Simulation summary

Ru₄PdNi₃Si₄ (space group Pm), neutral point defect V_{Si} (next to 6 Ni, 1 Pd and 2 Ru), 24 atoms per supercell by rev-vdW-DF2 => density of states N(E) averaged over approximately EF ± 0.4 eV 0.873 states/eV per atom
Hf₅Ga₃ (space group P6₃/mcm), neutral point defect V_{Hf} (8-fold site), 32 atoms per supercell by MS2 (remark: doubtful: the average over energy may be far from the value at the Fermi level itself, and can even change the other way) => density of states N(E) averaged over approximately EF ± 0.4 eV 0.763 states/eV per atom
tantalum monophosphide (space group P6̄m2) by PBEsol => density of states N(E) averaged over approximately EF ± 0.4 eV 0.180 states/eV per atom, VRH shear modulus G 133.2 GPa, Young's modulus E in the Hill approximation 331.4 GPa, C11 308.7 GPa, C12 125.4 GPa, C13 170.4 GPa
CSi7 (space group P-4m2), neutral C vacancy, 32-atom cell by SCAN => density of states N(E) averaged over approximately EF ± 0.4 eV 0.071 states/eV per atom
RhCo (space group R3̄m), point defect Ag_{Rh}, 1 out of 16 by r2SCAN+rVV10 => density of states N(E) averaged over approximately EF ± 0.4 eV 0.954 states/eV per atom, DOS spin polarization near EF -54.77 %, total spin moment ms of the cell 42.34 μ_B, maximum atom-resolved spin moment 2.186 μ_B
SrPtSi (space group P2₁3), point defect Ca_{Sr}, 25% Ca doping by PBE => density of states N(E) averaged over approximately EF ± 0.4 eV 0.274 states/eV per atom
GaAl₂As₃ (space group C2/m) by PBEsol => density of states N(E) averaged over approximately EF ± 0.4 eV 0.426 states/eV per atom
vanadium(IV) selenide (space group P3̄m1) by PBE+D3(BJ) => density of states N(E) averaged over approximately EF ± 0.4 eV 0.614 states/eV per atom, maximum atom-resolved spin moment 0.584 μ_B
NbW3S8 (space group Pmm2), neutral W vacancy (site 1 of 3), 24-atom cell by LDA => density of states N(E) averaged over approximately EF ± 0.4 eV 0.564 states/eV per atom
NbW₂MoS₈ (space group Pmm2), neutral point defect Nb_{S} (next to 2 Mo and 1 W), 24 atoms per supercell by GFN1-xTB (tight binding) => density of states N(E) averaged over approximately EF ± 0.4 eV 0.589 states/eV per atom
Ta₂Ag (space group Cmmm) by PBE => density of states N(E) averaged over approximately EF ± 0.4 eV 0.925 states/eV per atom
Ba₂TaSnO₆ (space group P4/mmm) by SCAN => density of states N(E) averaged over approximately EF ± 0.4 eV 0.135 states/eV per atom
MoNbS2Se2 (space group P-6m2), Bi substituting for Se, 1 in 8 by PBE => density of states N(E) averaged over approximately EF ± 0.4 eV 0.308 states/eV per atom
Hf₄Zr₂AlGa (space group Pmm2) by r²SCAN => density of states N(E) averaged over approximately EF ± 0.4 eV 0.861 states/eV per atom, ΔE_mix vs. Pmm2 Hf₂ZrAl and Pmm2 Hf₂ZrGa 2.037 meV per atom
Zr₃CN (space group R3c) by PBEsol => density of states N(E) averaged over approximately EF ± 0.4 eV 0.603 states/eV per atom
Sn₃Si₅ (space group R3m), neutral point defect V_{Si} (site 2 of 5), 32 atoms per supercell by PBE => density of states N(E) averaged over approximately EF ± 0.4 eV 0.149 states/eV per atom